Calculated properties

## Ca2MnTaO6 (P-1)
r²SCAN+U results
remark: has imaginary modes; without LO-TO splitting
highest Γ-point phonon frequency: 836 1/cm

## copper chromium thiophosphate (P21/c)
r²SCAN+rVV10 results
remark: without LO-TO splitting
highest Γ-point phonon frequency: 612 1/cm

## strontium scandium molybdenum oxide (Sr4ScMoO8) (P2/m)
r²SCAN+U results
remark: has imaginary modes; without LO-TO splitting
highest Γ-point phonon frequency: 853 1/cm

## lanthanum magnesium nickel oxide (La2MgNiO6) (C2/m)
r²SCAN+U results
remark: without LO-TO splitting
highest Γ-point phonon frequency: 703 1/cm

## vasilite (Pd16S7)
r2SCAN results
remark: without LO-TO splitting
highest Γ-point phonon frequency: 387 1/cm

## Er(OH)2Cl (P21/m)
r²SCAN+rVV10 results
remark: without LO-TO splitting
highest Γ-point phonon frequency: 3695 1/cm

## Ag5AuF6 (C2/m)
r2SCAN results
remark: has imaginary modes; without LO-TO splitting
highest Γ-point phonon frequency: 484 1/cm

## CuGa2O(SeO3)3 (Pmna)
r2SCAN results
remark: has imaginary modes; without LO-TO splitting
highest Γ-point phonon frequency: 882 1/cm